RPBE-D3//r²SCAN+rVV10 run on C₂H₆ adsorption on fluorinated monoclinic HfO₂(001), bridging F coverage 7.6 nm⁻², coverage 0.95 per nm², intact (remark: not checked against measurements; one of several forms of this termination; the surface is metastable, as it has a lower form) finished: adsorption energy (negative if bound) = -0.29 eV
optB88-vdW//rev-vdW-DF2 run on surface reaction Co(CH₂CHCH₂)(CO)_ads → Co(CH₂CHCH₂)_ads + CO_ads at the Co/Si-terminated (100) surface of CoSi (remark: the same calculation in rev-vdW-DF2 missed its lab check) finished: activation barrier from the adsorbed reactant = 0.28 eV
r2SCAN run on amorphous indium gallium zinc oxide with an atomic ratio of In:Ga:Zn = 1:3:2, In atom (bonded to 4 O and 1 H; to 5 O without the defect; 1.76 Å from the defect) at an O vacancy holding one H (charge -1; as H on metal; the missing O was bonded to 2 In and 1 Ga; nearest metals Ga at 1.8 Å, In at 1.8 Å, In at 2.0 Å, Ga at 3.2 Å and Ga at 3.2 Å) (remark: not checked against measurements; a learned potential made the glass; it may ionize in a larger cell; metals trap two of the electrons, and in HSE06 such forms are almost never as stable as charge +1; without the cell's charged background, about 0.2 eV higher per unit of positive charge; with the core hole its sign may differ) finished: initial-state In 1s binding-energy shift (relative to its element's mean in the defect-free film) = 0.24 eV, initial-state In 1s binding-energy shift (relative to the same atom without the defect) = 0.31 eV
r²SCAN+rVV10 on rev-vdW-DF2 geometries run on clean α-Al₂O₃(0001) surface, ordered monolayer of the carboxylic acid C12H24O2 (R-COOH → RCOO* + H*, R = undecyl, H* on a surface anion), 2.56 molecules per nm², 1 per cell (remark: this kind of calculation missed its lab check; such changes were mostly too negative) finished: change in work function on coating (the step in the vacuum level, with no band bending) = -0.41 eV